Mg3RhCu2 [P4/mmm], (110) surface, 4.4 Å film; PBEsol; density of states within about 0.2 eV of the Fermi level 0.586 states/eV per atom
FeCoPBr [Pmm2]; LDA; density of states within about 0.2 eV of the Fermi level 0.698 states/eV per atom; mean Fermi velocity 2.236 10⁵ m/s